{"compound": "first saddle point on the reaction path for Si–O bond rupture by HF in water-solvated SiF3-OSiH3 (cluster model for SiO2)", "system": "2 further explicit waters, etchant at 1 mol/L, associative path; at this point: Si-F forms and H transfer", "method": "ωB97M-V/SMD//B3LYP-D4", "WBI of the Si–O bond to the leaving group": 0.78, "charge of the central Si in Knizia's intrinsic atomic orbital scheme [e]": 2.09, "leaving O atom charge (IAO) [e]": -1.02, "Wiberg bond order (WBO) of the forming silicon–fluorine bond": 0.18}
{"compound": "first transition state in the aqueous cleavage of the Si-O bond of SiF-O at a corner of the prism Si6O9, on the edge between its two triangles, whose other corners bear H (a cluster model of SiO2) by HF2⁻", "system": "3 further explicit waters, etchant at 1 mol/L, associative path; at this point: Si-F forms", "method": "ωB97M-V/SMD//B3LYP-D4", "WBI of the Si–O bond to the leaving group": 0.71, "charge of the central Si in Knizia's intrinsic atomic orbital scheme [e]": 1.97, "leaving O atom charge (IAO) [e]": -1.00, "Wiberg bond order (WBO) of the forming silicon–fluorine bond": 0.18}
{"compound": "third transition state in the aqueous cleavage of the Si-O bond of Si(OSiH3)2(O⁻)-OSiH3 (a cluster model of SiO2 in an alkali) by water (helped by H3PO4)", "system": "3 further explicit waters, etchant at 1 mol/L, associative path; at this point: H transfer", "method": "ωB97M-V/SMD//B3LYP-D4", "WBI of the Si–O bond to the leaving group": 0.43, "charge of the central Si in Knizia's intrinsic atomic orbital scheme [e]": 1.85, "leaving O atom charge (IAO) [e]": -0.91}
{"compound": "the first transition state in the aqueous cleavage of the Si-O bond of SiF3-OSi(OH)3 (a cluster model of SiO2) by H2O2 (keeping its O-O bond)", "system": "3 further explicit waters, etchant at 1 mol/L, associative path; at this point: Si-O forms and H transfer", "method": "ωB97M-V/SMD//B3LYP-D4", "WBI of the Si–O bond to the leaving group": 0.74, "charge of the central Si in Knizia's intrinsic atomic orbital scheme [e]": 2.08, "leaving O atom charge (IAO) [e]": -1.02, "Wiberg bond order (WBO) of the forming silicon–oxygen bond": 0.23}
{"compound": "fifth transition state in the aqueous cleavage of the Si-O bond of Si(OH)F2-OSi(OH)3 (a cluster model of SiO2) by H2F3⁻", "system": "3 further explicit waters, etchant at 1 mol/L, associative path; at this point: Si-O breaks and H transfer", "method": "ωB97M-V/SMD//B3LYP-D4", "WBI of the Si–O bond to the leaving group": 0.05, "charge of the central Si in Knizia's intrinsic atomic orbital scheme [e]": 2.05, "leaving O atom charge (IAO) [e]": -0.92}
{"compound": "second TS of F⁻-induced Si–O bond scission in aqueous Si(OH)2F-OSi(OH)3 (a molecular model of SiO2)", "system": "2 further explicit waters, etchant at 1 mol/L, associative path; at this point: Si-O breaks", "method": "ωB97M-V/SMD//B3LYP-D4", "WBI of the Si–O bond to the leaving group": 0.14, "charge of the central Si in Knizia's intrinsic atomic orbital scheme [e]": 2.02, "leaving O atom charge (IAO) [e]": -1.07}
{"compound": "the second transition state in the aqueous cleavage of the Si-O bond of Si-OH at a bridgehead of the cage Si(OSiH2O)3SiH (a cluster model of SiO2) by H3PO4", "system": "3 further explicit waters, etchant at 1 mol/L, associative path; at this point: H transfer", "method": "ωB97M-V/SMD//B3LYP-D4", "WBI of the Si–O bond to the leaving group": 0.65, "charge of the central Si in Knizia's intrinsic atomic orbital scheme [e]": 1.87, "leaving O atom charge (IAO) [e]": -0.77}
{"compound": "second intermediate in the aqueous cleavage of the Si-O bond of Si(OH)3-OH by water (helped by HF)", "system": "3 further explicit waters, etchant at 1 mol/L, associative path; at this point: adduct", "method": "ωB97M-V/SMD//B3LYP-D4", "WBI of the Si–O bond to the leaving group": 0.52, "charge of the central Si in Knizia's intrinsic atomic orbital scheme [e]": 1.88, "leaving O atom charge (IAO) [e]": -0.84}
{"compound": "second transition state in the aqueous cleavage of the Si-O bond of Si(CH3)(OH)2-OSi(OH)3 (a cluster model of a low-k organosilicate) by F⁻ with NH4⁺", "system": "3 further explicit waters, etchant at 1 mol/L, its parts already together, associative path; at this point: Si-O breaks", "method": "ωB97M-V/SMD//B3LYP-D4", "WBI of the Si–O bond to the leaving group": 0.21, "charge of the central Si in Knizia's intrinsic atomic orbital scheme [e]": 1.84, "leaving O atom charge (IAO) [e]": -1.06}
{"compound": "fourth transition state in the aqueous cleavage of the Si-O bond of Si(OH)3-OH by water (helped by NH3)", "system": "3 further explicit waters, etchant at 1 mol/L, associative path; at this point: Si-O breaks", "method": "ωB97M-V/SMD//B3LYP-D4", "WBI of the Si–O bond to the leaving group": 0.20, "charge of the central Si in Knizia's intrinsic atomic orbital scheme [e]": 1.91, "leaving O atom charge (IAO) [e]": -0.78}
{"compound": "SiO2 cluster model Si(OH)2F-OSiH3 in the intermediate state of its Si–O bond-breaking reaction with F⁻ in water", "system": "1 further explicit water, etchant at 1 mol/L, associative path; at this point: adduct", "method": "ωB97M-V/SMD//B3LYP-D4", "WBI of the Si–O bond to the leaving group": 0.63, "charge of the central Si in Knizia's intrinsic atomic orbital scheme [e]": 1.95, "leaving O atom charge (IAO) [e]": -1.01}
{"compound": "second intermediate in the aqueous cleavage of the Si-O bond of Si(OSiH3)F2-OSiH3 (a cluster model of SiO2) by water", "system": "6 further explicit waters, in pure water, associative path; at this point: adduct", "method": "ωB97M-V/SMD//B3LYP-D4", "WBI of the Si–O bond to the leaving group": 0.69, "charge of the central Si in Knizia's intrinsic atomic orbital scheme [e]": 1.94, "leaving O atom charge (IAO) [e]": -1.02}